DFT results

crystal & space group & system & functional & mean density of states in a window of roughly ±0.2 eV centred on E$_F$ [states/eV per atom] \\
\hline
AlVC$_2$ & P3m1 & +2% biaxial strain in the (0001) plane & TPSS & 0.238 \\